- B2Fe5 in Cmmm: r2SCAN magnetization M 1.74 Bohr magnetons per atom